| formula | space group | system | method | remark | result |
|---|---|---|---|---|---|
| CsCl-type CoSi | Pm$\bar{3}$m | - | LDA | - | density of states within about 0.2 eV of the Fermi level 0.985 states/eV per atom; spin polarisation near the Fermi level -36.57 %; largest spin moment on one atom 0.282 μB |
| WMoN$_2$ | P$\bar{3}$m1 | - | PBE | - | density of states within about 0.2 eV of the Fermi level 0.450 states/eV per atom; mean Fermi velocity 7.234 10⁵ m/s |
| TiWAl | Fmm2 | - | LAK | - | density of states within about 0.2 eV of the Fermi level 0.718 states/eV per atom |
| AuGa3 | Amm2 | - | PBE | - | density of states within about 0.2 eV of the Fermi level 0.401 states/eV per atom; mean Fermi velocity 9.964 10⁵ m/s |
| Mn$_6$GaBi | P$\bar{6}$m2 | ε = +1.6% along [0001], all other strain components zero | PBE | - | density of states within about 0.2 eV of the Fermi level 0.898 states/eV per atom; spin polarisation near the Fermi level -3.77 %; largest spin moment on one atom 1.943 μB |
| hexagonal HfB$_2$ | - | uniaxial [0001] strain of -0.8% | LDA | - | density of states within about 0.2 eV of the Fermi level 0.099 states/eV per atom; energy relative to the unstrained cell 0.995 meV/atom; uniaxial stress, positive in tension -3.556 GPa |
| FeVSe$_2$Te$_2$ | - | sheet | MS2 | doubtful | density of states within about 0.2 eV of the Fermi level 0.229 states/eV per atom |
| CuHgO$_2$ | P3m1 | - | PBE+D3(BJ) | - | density of states within about 0.2 eV of the Fermi level 0.833 states/eV per atom; mean Fermi velocity 1.823 10⁵ m/s |
| Heusler LiAg$_2$In | - | - | SCAN | - | density of states within about 0.2 eV of the Fermi level 0.267 states/eV per atom; mean Fermi velocity 12.97 10⁵ m/s |
| NbMoCr$_2$N$_2$ | P4mm | - | r²SCAN | doubtful: the average over energy may be far from the value at the Fermi level itself, and can even change the other way | density of states within about 0.2 eV of the Fermi level 0.386 states/eV per atom |
| NbVN$_2$ | Pmm2 | +1.6% (001) biaxial strain | WC | - | density of states within about 0.2 eV of the Fermi level 0.131 states/eV per atom |
| CrMnP$_2$ | P$\bar{3}$m1 | - | revPBE | - | density of states within about 0.2 eV of the Fermi level 0.609 states/eV per atom; mean Fermi velocity 2.891 10⁵ m/s; spin polarisation near the Fermi level -7.09 %; largest spin moment on one atom 1.609 μB |
| W$_3$Ge$_2$Si$_4$ | Fmm2 | +0.8% (010) biaxial strain | TPSS | doubtful | density of states within about 0.2 eV of the Fermi level 0.125 states/eV per atom |
| ZrSnTe$_4$ | P2/m | - | rSCAN | doubtful | density of states within about 0.2 eV of the Fermi level 0.388 states/eV per atom |
| Ni$_3$ZnSi | Pm$\bar{3}$m | - | PBE | - | density of states within about 0.2 eV of the Fermi level 0.600 states/eV per atom |
| SrFe$_2$PbO$_6$ | P4/mmm | 8 GPa | PBE | - | density of states within about 0.2 eV of the Fermi level 0.267 states/eV per atom; spin polarisation near the Fermi level -11.69 %; largest spin moment on one atom 2.458 μB |